crystal; space group; system; method; remark; result; lab value
Ir3Si; I4/mcm; -; DFT (r2SCAN); -; E_form -0.4 eV atom⁻¹; formation enthalpy = -36.7 kcal/mol, or -0.398 eV/atom (298 K)
SbSe2; C2/m, no. 12; -; r²SCAN+rVV10; -; incompressibility 28 GPa; -
pyrochlore Pt2Eu2O7; -; ion: O, by: vacancy, directions: 1; r²SCAN (on a learned potential's structures, which DFT didn't relax again where its forces were small, with any size correction from that potential's own relaxations); -; migration energy for vacancy-mediated O diffusion along the most favorable pathway 2.00 eV; -
TlIn4O5(OH)Cl4; Cmc21; -; optB86b-vdW; -; "calculated density 5.22 g/cm³; energy above the lowest-energy combination of other phases 37 meV atom⁻¹"; -
Ag14Li3HBr18; P31m, no. 157; -; r²SCAN+D4; -; "calculated density 4.97 g/cm³; energy above the lowest-energy combination of other phases 73 meV atom⁻¹"; -
BaMg3GeBiI; P-3m1, no. 164; -; the single-layer tool (HSE06, on r²SCAN+rVV10's structure); -; band gap Eg of an isolated single layer at the HSE06 level 0.83 eV; -
CaBa3Li2Si2N6; Cc, no. 9; -; DFT (r2SCAN); -; E_form -1.1 eV atom⁻¹; -
Al7YN8; Cm, no. 8; -; hybrid DFT (HSE06); -; calculated band-gap energy 4.5 eV; -
Ta4Cu2NaO12; Immm, no. 71; -; DFT (r2SCAN); the magnetic order is undecided; energetic preference for ferromagnetism over the lowest-lying alternative ordering 1 meV per magnetic atom; -
2H delafossite AlCuO2; -; -; PBEsol, with faces that a learned potential relaxed and DFT didn't; -; formation energy of a 5 nm nanoparticle from MLIP-relaxed slabs (no DFT relaxation) -1.983 eV atom⁻¹; -
perovskite SrHfS3; Pnma; Na on Sr's site; r²SCAN, against HSE06's band edges; -; "donor depth below Ec 1.87 eV; dopant acceptor level above the VBM 0.45 eV; ionization energy of the deepest defect level, measured from the nearer band edge 0.45 eV"; -
(01-15) W4TiC5 surface; R-3m, no. 166; -; DFT (r2SCAN); -; surface energy per unit area 3.6 J/m²; -